compound, theory, remark, electron injection barrier [eV], hole injection barrier [eV]
IrO2 (101) on top of InPS4 (100), r²SCAN+rVV10 with HSE06 band edges, this method failed a lab check: a barrier's change between two metals on one substrate, 2.40, 1.06
"Gd3Si5/Si (110), with interfacial Ca", r²SCAN with HSE06 band edges, this method failed its lab check; 4f levels left out, 0.41, 0.71